{"compound": "C15H18O3S2", "space_group": "Cc, No. 9", "method": "HSE06 hybrid DFT", "computed bandgap energy [eV]": 3.47}